DFT results

TASK on r2SCAN+rVV10 geometries gives a wurtzite Al$_{0.67}$Sc$_{0.33}$N(0001) capacitor with short-circuited Pt(111) electrodes (8 cation planes thick, ordered alloy with zigzag chains of the rarer cation, fcc Pt strained to fit the film, abrupt single-domain model, with 1/3 N added for each outermost cation at its top interface, at the bottom electrode) (remark: the same calculation in r2SCAN+rVV10 missed its lab check; includes any change in the interface's bonding) a change in electron Schottky barrier height on polarization reversal (P away from minus toward the electrode) of -0.34 eV.